cesium lead ytterbium chloride (Cs2PbYbCl6) [Fm-3m, No. 225] by r²SCAN+rVV10 → principal component of the electric field gradient at the cesium site 0.00 ×10²¹ V/m², principal component of the electric field gradient at the lead site 0.00 ×10²¹ V/m², principal component of the electric field gradient at the ytterbium site 0.00 ×10²¹ V/m², principal component of the electric field gradient at the chlorine site 5.06 ×10²¹ V/m², ηQ(Cl) 0.00, Cl NQCC (absolute value) 10.0 MHz
strontium magnesium silver arsenide (Sr2MgAg3As4) [P-4m2, No. 115] by r2SCAN → principal component of the electric field gradient at the strontium site 1.32 ×10²¹ V/m², ηQ(Sr) 0.12, Sr NQCC (absolute value) 9.76 MHz, highest Sr NQR frequency 1.63 MHz, principal component of the electric field gradient at the magnesium site -0.12 ×10²¹ V/m², ηQ(Mg) 0.00
Mg8RhCu2 intermetallic [C2/m, No. 12] by r2SCAN → principal component of the electric field gradient at the rhodium site -1.45 ×10²¹ V/m², ηQ(Rh) 0.34, principal component of the electric field gradient at the copper site 1.73 ×10²¹ V/m², ηQ(Cu) 0.74, Cu NQCC (absolute value) 9.20 MHz, highest Cu NQR frequency 5.01 MHz
Nb2RhGa intermetallic [Pmmm, No. 47] by r2SCAN → principal component of the electric field gradient at the gallium site 6.83 ×10²¹ V/m², ηQ(Ga) 0.82, Ga NQCC (absolute value) 28.3 MHz, highest Ga NQR frequency 15.6 MHz
Hf5TaFe4 intermetallic [P4/mmm, No. 123] by r2SCAN → principal component of the electric field gradient at the tantalum site 5.56 ×10²¹ V/m², ηQ(Ta) 0.00, Ta NQCC (absolute value) 427 MHz, highest Ta NQR frequency 91.4 MHz
Ba6Rh2Au intermetallic [C2/m, No. 12] by r2SCAN → principal component of the electric field gradient at the rhodium site 2.28 ×10²¹ V/m², ηQ(Rh) 0.13
LaSc4Zn5 intermetallic [P4/mmm, No. 123] by r2SCAN → principal component of the electric field gradient at the lanthanum site -18.7 ×10²¹ V/m², ηQ(La) 0.00, La NQCC (absolute value) 93.2 MHz, highest La NQR frequency 20.0 MHz
Ca4Al3Sn intermetallic [Pmm2, No. 25] by r2SCAN → principal component of the electric field gradient at the tin site -4.69 ×10²¹ V/m², ηQ(Sn) 0.36
AlAm3S6 [Cmc21] by r2SCAN → principal component of the electric field gradient at the aluminum site -0.64 ×10²¹ V/m², ηQ(Al) 0.15, Al NQCC (absolute value) 2.27 MHz, highest Al NQR frequency 0.677 MHz
sodium strontium bismuth oxide (NaSr3BiO6) [R-3c, No. 167] by r2SCAN → principal component of the electric field gradient at the oxygen site 8.46 ×10²¹ V/m², ηQ(O) 0.11, O NQCC (absolute value) 5.23 MHz, highest O NQR frequency 1.57 MHz
Hf2PdCu3 intermetallic [P4mm, No. 99] by r2SCAN → principal component of the electric field gradient at the palladium site -3.95 ×10²¹ V/m², ηQ(Pd) 0.00, Pd NQCC (absolute value) 63.0 MHz, highest Pd NQR frequency 18.9 MHz
YMgPd6 intermetallic [P4/mmm, No. 123] by r2SCAN → principal component of the electric field gradient at the yttrium site -0.48 ×10²¹ V/m², ηQ(Y) 0.00, principal component of the electric field gradient at the magnesium site -0.12 ×10²¹ V/m², ηQ(Mg) 0.00, Mg NQCC (absolute value) 0.557 MHz, highest Mg NQR frequency 0.167 MHz
NaLiNbBr6 [P-31c] by r²SCAN+rVV10 → principal component of the electric field gradient at the sodium site -0.177 ×10²¹ V/m², ηQ(Na) 0.65, Na NQCC (absolute value) 0.445 MHz, highest Na NQR frequency 0.238 MHz, principal component of the electric field gradient at the lithium site -0.011 ×10²¹ V/m², ηQ(Li) 0.96
Ni2Rh2Zn3 [C2/m] by r2SCAN → principal component of the electric field gradient at the nickel site -2.10 ×10²¹ V/m², ηQ(Ni) 0.25, Ni NQCC (absolute value) 8.23 MHz, highest Ni NQR frequency 4.15 MHz, principal component of the electric field gradient at the rhodium site -2.63 ×10²¹ V/m², ηQ(Rh) 0.63
barium copper titanium sulfide (BaCuTiS3) [Cmcm, No. 63] by r2SCAN → principal component of the electric field gradient at the barium site 4.83 ×10²¹ V/m², ηQ(Ba) 0.40, Ba NQCC (absolute value) 27.5 MHz, highest Ba NQR frequency 14.1 MHz, principal component of the electric field gradient at the copper site 0.30 ×10²¹ V/m², ηQ(Cu) 0.21
AgInGeO4 [I-4, No. 82] by r2SCAN → principal component of the electric field gradient at the silver site 7.90 ×10²¹ V/m², ηQ(Ag) 0.00, principal component of the electric field gradient at the indium site 7.81 ×10²¹ V/m², ηQ(In) 0.00, In NQCC (absolute value) 146 MHz, highest In NQR frequency 24.3 MHz
Ti2PtAgAl2 intermetallic [P-6m2, No. 187] by r2SCAN → principal component of the electric field gradient at the titanium site -6.06 ×10²¹ V/m², ηQ(Ti) 0.00, Ti NQCC (absolute value) 36.2 MHz, highest Ti NQR frequency 7.75 MHz, principal component of the electric field gradient at the silver site 9.18 ×10²¹ V/m², ηQ(Ag) 0.00
SrAu5Al [I-4m2] by r2SCAN → principal component of the electric field gradient at the strontium site -1.04 ×10²¹ V/m², ηQ(Sr) 0.00, Sr NQCC (absolute value) 7.64 MHz, highest Sr NQR frequency 1.27 MHz, principal component of the electric field gradient at the aluminum site -1.28 ×10²¹ V/m², ηQ(Al) 0.00
BaPdZn2 intermetallic [R3m, No. 160] by r2SCAN → principal component of the electric field gradient at the barium site -12.7 ×10²¹ V/m², ηQ(Ba) 0.00, Ba NQCC (absolute value) 72.7 MHz, highest Ba NQR frequency 36.4 MHz, principal component of the electric field gradient at the palladium site 11.2 ×10²¹ V/m², ηQ(Pd) 0.00
Pd3Ag2Al intermetallic [Cmmm, No. 65] by r2SCAN → principal component of the electric field gradient at the aluminum site -0.68 ×10²¹ V/m², ηQ(Al) 0.05, Al NQCC (absolute value) 2.39 MHz, highest Al NQR frequency 0.718 MHz
Rb3SiF7 [P4/mbm, No. 127] by r2SCAN → principal component of the electric field gradient at the silicon site -0.27 ×10²¹ V/m², ηQ(Si) 0.76
potassium strontium magnesium antimonide (K2SrMgSb2) [Pmc21, No. 26] by r²SCAN+rVV10 → principal component of the electric field gradient at the strontium site 2.57 ×10²¹ V/m², ηQ(Sr) 0.04, Sr NQCC (absolute value) 18.9 MHz, highest Sr NQR frequency 3.16 MHz, principal component of the electric field gradient at the magnesium site -0.75 ×10²¹ V/m², ηQ(Mg) 0.71
Fe3Ni2Ir4 intermetallic [C2/m, No. 12] by r2SCAN → principal component of the electric field gradient at the nickel site 2.68 ×10²¹ V/m², ηQ(Ni) 0.67, Ni NQCC (absolute value) 10.5 MHz, highest Ni NQR frequency 5.63 MHz
barium indium phosphide (BaIn2P2) [P21/c, No. 14] by r²SCAN+rVV10 → principal component of the electric field gradient at the barium site 3.91 ×10²¹ V/m², ηQ(Ba) 0.86, Ba NQCC (absolute value) 22.3 MHz, highest Ba NQR frequency 12.5 MHz